Within transition-state theory on HSE06-D3(BJ)//r²SCAN+rVV10 (no better than guessing on published processes), the initial uptake of tricarbonyl(2,3-dimethylbutadiene)ruthenium with no inhibitor on amorphous WO3 with 4.1 OH per nm² (a model of tungsten's native oxide) versus methylated amorphous SiO2 (a model of SiOCH), with 2.8 Si-CH3 and 1.4 OH per nm² (10 Pa precursor partial pressure) (remark: r2SCAN+rVV10 missed its lab check on sticking probabilities; first steps on ideal surfaces, not a film's selectivity; one patch of a glass that a learned potential made; the limits are for a further step that takes 1 s or no time; the slab may have a lower form; this approach missed its lab check on selectivity; uptake on SiOCH may be too low; uptake on oxidised W may be too low) is found to have a lower limit of log10 of the uptake rate on oxidised W over that on SiOCH (150 °C) of 2.5, a lower limit of log10 of the uptake rate on oxidised W over that on SiOCH (250 °C) of -0.5, a lower limit of log10 of the uptake rate on oxidised W over that on SiOCH (350 °C) of -1.2, a upper limit of log10 of the uptake rate on oxidised W over that on SiOCH (150 °C) of 9.6, a upper limit of log10 of the uptake rate on oxidised W over that on SiOCH (250 °C) of 10.0 and a upper limit of log10 of the uptake rate on oxidised W over that on SiOCH (350 °C) of 9.6.